First-principles data

Ti15VSi8 (space group P-3m1)
functional: r2SCAN
formation energy: -0.64 eV/atom

BaLa₂NiO₅ (space group P4̄2₁m, No. 113)
functional: r²SCAN+U+rVV10
formation energy: -2.98 eV/atom

La₂Cu₂Te (space group R3̄m, No. 166)
functional: r2SCAN
formation energy: -0.82 eV/atom

Ni₂GaSi₂ (space group P4/mmm, No. 123)
functional: r2SCAN
formation energy: -0.32 eV/atom

TiSn₄O₆ (space group P4̄2₁c, No. 114)
functional: r2SCAN
formation energy: -1.89 eV/atom

Cs3Nb9Sb7 (space group C2/m)
functional: r²SCAN+rVV10
formation energy: -0.37 eV/atom

SrPd₅Si (space group P4/mmm, No. 123)
functional: r2SCAN
formation energy: -0.54 eV/atom

WB2S4 (space group P-6)
functional: r²SCAN+rVV10
formation energy: -0.64 eV/atom